Calculated properties

SrAg2PbF8 (space group Pmmm) / HSE06 hybrid DFT / calculated direct band gap 1.05 eV / calculated band gap in the presence of spin-orbit coupling 0.99 eV / calculated SOC-corrected minimum direct gap 1.01 eV
K4Na2AsP (space group P-6m2) / HSE06 hybrid DFT / calculated direct band gap 0.89 eV / calculated band gap in the presence of spin-orbit coupling 0.83 eV
Tm3AuO6 (space group P-1) / r2SCAN meta-GGA (remark: 4f levels left out) / calculated direct band gap 2.47 eV / calculated band gap in the presence of spin-orbit coupling 2.29 eV / calculated SOC-corrected minimum direct gap 2.47 eV
Cs3Pm2DySe6 (space group C2/m) / HSE06 hybrid DFT (remark: 4f levels left out) / calculated direct band gap 2.97 eV
C3H14N2O11S2U (space group P-1) / HSE06 hybrid DFT / calculated direct band gap 4.45 eV / calculated band gap in the presence of spin-orbit coupling 4.18 eV / calculated SOC-corrected minimum direct gap 4.18 eV
Li2AgRhF8 (space group Cmmm) / HSE06 hybrid DFT / calculated direct band gap 2.06 eV
Ag2CrTi2S6 (space group C2/m) / HSE06 hybrid DFT / calculated direct band gap 1.15 eV
RbAg2MnCl6 (space group P-1) / r2SCAN+U+rVV10 / calculated direct band gap 0.13 eV
Zn2(O2)F4 (space group C2/m) / r2SCAN+rVV10 / calculated direct band gap 2.93 eV
Rb3Ce3ThSe8 (space group R-3m) / HSE06 hybrid DFT / calculated direct band gap 3.02 eV
PuSF (space group P4/nmm) / HSE06 hybrid DFT / calculated direct band gap 0.36 eV
potassium hexafluoronickelate(III) (K3NiF6) (space group I4/m) / r2SCAN+U / calculated direct band gap 1.44 eV